Simulation summary

1. gaseous Hf(EtCp)(NMe2)3, name: tris(dimethylamido)(ethylcyclopentadienyl)hafnium: ωB97X-D3(BJ) Hf Hirshfeld charge 0.62 e, Hirshfeld partial charge on the C5H4Et ligand -0.05 e, min. Hirshfeld charge, single NMe2 ligand -0.21 e, most positive Hirshfeld partial charge on a single N(CH3)2 ligand -0.18 e
2. gaseous HfCl(NH2)2, name: diamidochlorohafnium: ωB97X-D3(BJ) Hf Hirshfeld charge 0.58 e, Cl Hirshfeld charge -0.25 e, Hirshfeld fragment charge of each amide (NH2) ligand -0.16 e, Hirshfeld N_α − N_β for the Hf atom 0.94, Hirshfeld N_α − N_β for the Cl atom 0.02, Hirshfeld spin on each NH2 group 0.02
3. gaseous Hf(OtBu)3, name: tris(tert-butoxo)hafnium: ωB97X-D3(BJ) Hf Hirshfeld charge 0.61 e, Hirshfeld charge on each tert-butoxo ligand -0.21 e, Hirshfeld N_α − N_β for the Hf atom 0.93, Hirshfeld spin population on each tert-butoxo ligand 0.02
4. gaseous HfF3(NMe2), name: (dimethylamido)trifluorohafnium: ωB97X-D3(BJ) Hf Hirshfeld charge 0.93 e, Hirshfeld partial charge on each fluorine atom -0.29 e, NMe₂ fragment Hirshfeld charge -0.07 e
5. gaseous HfEt(NMe2)2, name: bis(dimethylamido)(ethyl)hafnium: ωB97X-D3(BJ) Hf Hirshfeld charge 0.54 e, Hirshfeld charge on the ethyl group -0.23 e, q_Hirshfeld per NMe2 ligand -0.16 e, Hirshfeld N_α − N_β for the Hf atom 0.92, Hirshfeld spin density on the ethyl group 0.04, Hirshfeld spin population ρ_s of each NMe₂ ligand 0.02
6. gaseous HfMe3⁺, singlet, cation of: trimethylhafnium: ωB97X-D3(BJ) Hf Hirshfeld charge 1.13 e, Hirshfeld charge per methyl ligand -0.05 e
7. gaseous Hf(NMe2)(OMe)⁻, doublet, anion of: (dimethylamido)(methoxo)hafnium: ωB97X-D3(BJ) (remark: more diffuse functions might bind the anion more) Hf Hirshfeld charge -0.19 e, NMe₂ fragment Hirshfeld charge -0.43 e, total Hirshfeld charge of the OCH₃ ligand -0.37 e, Hirshfeld N_α − N_β for the Hf atom 0.98, Hirshfeld spin density on the NMe2 ligand 0.02, methoxido ligand spin population from Hirshfeld analysis 0.00
8. gaseous Hf(SiCl3)Cl3⁻, doublet, anion of: trichloro(trichlorosilyl)hafnium: ωB97X-D3(BJ) Hf Hirshfeld charge 0.36 e, Hirshfeld charge on the trichlorosilyl ligand -0.52 e, minimum Hirshfeld atomic charge among terminal Cl atoms on the central Hf -0.30 e, highest Hirshfeld atomic charge of a terminal chlorine bound to the central hafnium -0.27 e, Hirshfeld N_α − N_β for the Hf atom 0.73, Hirshfeld spin population on the trichlorosilyl ligand 0.16
9. gaseous HfOBr2, name: dibromooxohafnium: ωB97X-D3(BJ) Hf Hirshfeld charge 0.87 e, O Hirshfeld charge -0.47 e, Hirshfeld partial charge on each bromine atom -0.20 e
10. gaseous Hf(NH2)(NMe2)⁻, doublet, anion of: amido(dimethylamido)hafnium: ωB97X-D3(BJ) (remark: more diffuse functions might bind the anion more) Hf Hirshfeld charge -0.25 e, net Hirshfeld charge on the amido (NH2) group -0.34 e, NMe₂ fragment Hirshfeld charge -0.41 e, Hirshfeld N_α − N_β for the Hf atom 0.97, Hirshfeld spin on NH2 0.00, Hirshfeld spin density on the NMe2 ligand 0.02
11. gaseous Hf(OMe)4(NCMe)⁺, doublet, cation of: (acetonitrile)tetramethoxohafnium: ωB97X-D3(BJ) Hf Hirshfeld charge 0.84 e, lowest Hirshfeld group charge among the methoxy ligands -0.17 e, most positive Hirshfeld fragment charge of a methoxo (OCH₃) ligand 0.28 e, Hirshfeld charge on the acetonitrile ligand 0.35 e, Hirshfeld N_α − N_β for the Hf atom 0.00, min. Hirshfeld spin population of one OCH3 group 0.00
12. gaseous HfHF3⁻, doublet, anion of: trifluorohydridohafnium: ωB97X-D3(BJ) Hf Hirshfeld charge 0.33 e, H Hirshfeld charge -0.25 e, least positive fluorine partial atomic charge (Hirshfeld) -0.36 e, maximum F partial atomic charge (Hirshfeld) -0.35 e, Hirshfeld N_α − N_β for the Hf atom 0.91, Hirshfeld N_α − N_β for the H atom 0.03
13. gaseous HfH2Cl2⁻, doublet, anion of: dichlorodihydridohafnium: ωB97X-D3(BJ) Hf Hirshfeld charge 0.20 e, Hirshfeld partial charge on each hydrogen atom -0.25 e, Hirshfeld partial charge on each chlorine atom -0.35 e, Hirshfeld N_α − N_β for the Hf atom 0.89, Hirshfeld spin on each H 0.02, Hirshfeld spin on each Cl 0.03
14. gaseous HfCp2Cl2, name: dichlorobis(cyclopentadienyl)hafnium: ωB97X-D3(BJ) Hf Hirshfeld charge 0.51 e, Hirshfeld group charge q(Cp) per ligand 0.01 e, Hirshfeld partial charge on each chlorine atom -0.27 e
15. gaseous HfCp(NMe2)3, name: (cyclopentadienyl)tris(dimethylamido)hafnium: ωB97X-D3(BJ) Hf Hirshfeld charge 0.63 e, Hirshfeld charge on the Cp ligand -0.06 e, min. Hirshfeld charge, single NMe2 ligand -0.21 e, most positive Hirshfeld partial charge on a single N(CH3)2 ligand -0.18 e
16. gaseous HfCl3(NEtMe)⁺, doublet, cation of: trichloro(ethylmethylamido)hafnium: ωB97X-D3(BJ) Hf Hirshfeld charge 0.75 e, Hirshfeld partial charge on each chlorine atom -0.10 e, NMeEt ligand charge (Hirshfeld) 0.54 e, Hirshfeld N_α − N_β for the Hf atom 0.04, Hirshfeld spin on each Cl 0.01, NEtMe spin population (Hirshfeld) 0.94